Simulation summary

Q: What does r2SCAN+rVV10 give for the reaction Si2H6(g) → Si2H5* + H* (dissociative adsorption) at the two atoms of one dimer (bare Si and bare Si) on clean Si(001)-2×1, calculated in a cell of four dimers (surface supercell of 1.18 nm²)?
A: The d(Si-Si) of the new bond, product is 2.34 Å and the r(H-Si), bond formed, in the product geometry is 1.49 Å.

Task: estimate the r2SCAN+rVV10 result for the reaction SiHCl3(g) → SiHCl2* + Cl* (dissociative adsorption) at the two atoms of one dimer (bare Si and bare Si) on otherwise H-covered Si0.5Ge0.5(001)-2×1 (2.46 nm² cell) (remark: one random arrangement of the alloy).
Answer: d(Si-Si) of the new bond, product 2.33 Å and r(Cl-Si), bond formed, in the product geometry 2.08 Å